DFT results

crystal; space group; case; theory; result
Ba2O4Si; P21/m; -2.4% biaxial strain parallel to (100); HSE06; "calculated smallest direct gap 6.184 eV; energy relative to the unstrained cell 5.833 meV/atom; mean in-plane stress, positive in tension -2.112 GPa"
Cd5Hg2STe6; Cm; -; evGW@r2SCAN; calculated smallest direct gap 0.984 eV
C22H12S2; P21; under 2 GPa pressure; vdW-DF-cx; calculated smallest direct gap 1.429 eV
K2S7SeSn4; P1; +1% biaxial strain parallel to (010); r2SCAN; calculated smallest direct gap 2.296 eV